With GGA-PBEsol, we obtain for Cu7Hg (space group Fm-3m) a volume of 13 Å³ per atom. With PET-OMat-S (machine-learned potential), we obtain for CdAg2GeSeTe3 (space group Aem2) (Cm order with 42% unlike pairs) a volume of 32 Å³ per atom. With LDA, we obtain for Al2Pd (space group Fm-3m) (at 8 GPa) a volume of 16 Å³ per atom. Calculations on In4Pt3IrSr2 (space group P-4m2) (at 3 GPa) with PET-OMAD-S (machine-learned potential) yield a volume of 22 Å³ per atom.